Simulation summary

the reaction in which H2SO5 oxidizes the Si-Si bond of the silicon model cluster SiH(SiH3)(OH)-SiH3 in water (3 extra waters included explicitly, relative to the preassociated etchant at 1 M, multistep oxidation path) was studied in ωB97M-V/SMD//B3LYP-D4 (remark: this method missed its lab check; probably too high, as this functional overestimates saddles with a long O-O bond), where its electronic energy of the second transition state relative to the separated reactants (2 Si-O bonds form, Si-Si breaks, O-O breaks and H transfer) equals 47.3 kJ/mol.
Within ωB97M-V/SMD//B3LYP-D4, the Ge–Si bond oxidation reaction between GeH2(OH)-SiH3 (cluster representation of SiGe) and the aqueous H2O2/HCl system (3 extra waters included explicitly, relative to the preassociated etchant at 1 M, multistep oxidation path) (remark: this method missed its lab check; no saddle was found, so a constrained structure stands in for it) is found to have an electronic energy of the second transition state relative to the separated reactants (Ge-Si breaks) of 12.8 kJ/mol.
the aqueous cleavage of the Si-Si bond of SiF-Si at a corner of a ten-atom cage cut from silicon and capped with H, as on a (111) face (a cluster model of silicon) by acid hydrolysis with H3O⁺ (with 3 extra explicit water molecules and 1 M etchant, via an associative route) was studied in ωB97M-V/SMD//B3LYP-D4 (remark: this method missed its lab check; no saddle was found, so a constrained structure stands in for it; probably too high, as the hydronium must stay beside the bond), where its electronic energy of the second transition state relative to the separated reactants (Si-Si breaks and H transfer) equals 102.3 kJ/mol.
Within ωB97M-V/SMD//B3LYP-D4, Ge-O bond breaking by HF2⁻(aq) in GeO2 modeled as a Ge(OGeH3)2(OH)-OGeH3 cluster (with 3 extra explicit water molecules and 1 M etchant, via an associative route) (remark: this method missed its lab check; the vibrations don't confirm a saddle) is found to have an electronic energy of the second transition state relative to the separated reactants (H transfer) of -56.7 kJ/mol.
Within ωB97M-V/SMD//B3LYP-D4, the H3PO4-promoted aqueous-phase hydrolysis of the Si-O linkage in the Si(OSiH3)2Cl-OSiH3 cluster representing SiO2 (with 3 extra explicit water molecules and 1 M etchant, via an associative route) (remark: this method missed its lab check; a structure keeps a stray imaginary mode) is found to have an electronic energy of the second transition state relative to the separated reactants (2 H transfers) of 14.2 kJ/mol.
F⁻-induced W–O bond scission in the WO3 model cluster WO2(OH)-OWO2OH in water (3 additional explicit water molecules, 1 M etchant, pathway in which the metal first binds the incoming group) was studied in ωB97M-V/SMD//B3LYP-D4 (remark: this method missed its lab check; no saddle was found, so a constrained structure stands in for it; includes the metal's uptake of water; the metal may hold too few waters; forms with a further bridge, which can be much lower, were left out), where its electronic energy of the second transition state relative to the separated reactants (W-O breaks) equals -129.6 kJ/mol.
the reaction of the SiGe model cluster Si(GeH3)2(OH)-GeH3 with OH⁻ and N(CH3)4⁺ in water that breaks the Si–Ge bond (3 extra explicit H2O, [preassociated etchant] = 1 M, associative mechanism) was studied in ωB97M-V/SMD//B3LYP-D4 (remark: this method missed its lab check; the vibrations don't confirm a saddle), where its electronic energy of the second transition state relative to the separated reactants (Si-Ge breaks) equals -73.8 kJ/mol.
Within ωB97M-V/SMD//B3LYP-D4, the reaction of the SiGe model cluster SiH(GeH3)2-GeH3 with OH⁻ and N(CH3)4⁺ in water that breaks the Si–Ge bond (3 extra explicit H2O, [preassociated etchant] = 1 M, associative mechanism) (remark: this method missed its lab check; no saddle was found, so a constrained structure stands in for it) is found to have an electronic energy of the second transition state relative to the separated reactants (Si-Ge breaks) of -27.9 kJ/mol.
the oxidation of the Zn–S bond in the ZnS cluster model Zn(OH)(H2O)2-SH by H2O2 in aqueous solution (stepwise oxidative pathway, 1 M etchant, 3 added explicit waters) was studied in ωB97M-V/SMD//B3LYP-D4 (remark: this method missed its lab check; probably too high, as this functional overestimates saddles with a long O-O bond; includes the metal's uptake of water; the metal may hold too few waters), where its electronic energy of the second transition state relative to the separated reactants (Zn-O forms, S-O forms, Zn-S breaks, O-O breaks and H transfer) equals 53.6 kJ/mol.